Crystal  Symmetry  Case  Method  Result
(11-20)-oriented HfNbCN surface  R3m, rhombohedral  7.9 Å thick film  DFT (PBEsol)  electron work function 3.48 eV
TiSb2 (titanium diantimonide)  I4/mcm, tetragonal  (101) face, 8.7 Å thick film  r2SCAN meta-GGA  electron work function 4.19 eV
CaPtGa  Pnma  -  DFT-LDA  mean density of states in a window of roughly ±0.4 eV centred on EF 0.538 states/eV per atom
bcc molybdenum  -  -  DFT (PBEsol)  mean density of states in a window of roughly ±0.2 eV centred on EF 0.624 states/eV per atom; average band velocity magnitude at EF 7.861 10⁵ m/s